Computed values

[r2SCAN] Ge1 Mo1 Si5 W2 (space group Cm, no. 8), +2% biaxial strain in the (001) plane: longest distance from W to its first shell of neighbours = 2.721 Å, strain normal to the (001) plane = -0.662 %
[SevenNet-0+D3(BJ) (machine-learned potential)] ordered Sb2Se0.5Te2.5 (space group P1, no. 1), +1% biaxial strain in the (010) plane: volume = 30.7 Å³ per atom
[MACE-MPA-0 (machine-learned potential)] Ge4 Ni3 Pt1 (space group P21/m, no. 11): volume = 14.6 Å³ per atom
[PBEsol] WMoO6, sheet, +2% biaxial strain in its plane (remark: doubtful): electron affinity = 7.48 eV